First-principles data

We ran WC on a sheet of HfSnTe4 and found that its N(E) within ~0.2 eV of E_F is 0.318 states/eV per atom.
We ran MACE-MPA-0 (machine-learned potential) on GeSiO4 (Fmmm) and found that its formation enthalpy is -2.33 eV/atom.
We ran HSE06@PBE on Pb2MoWO8 (I-4) (-2% uniaxial strain along [110]) and found that its theoretical E_g^dir is 4.084 eV.
When In2GaSb2Bi (Cm) is calculated with GGA-PBE, the atomic volume is 35.4 Å³ per atom.